First-principles data

HSEsol run on orthorhombic GaAl4Zn2Ba in #71 (remark: doubtful: it includes the strain energy of another functional's geometry) finished: ΔE_mix vs. Immm BaZn2Al5 and Immm BaZn2Ga5 = 7.230 meV per atom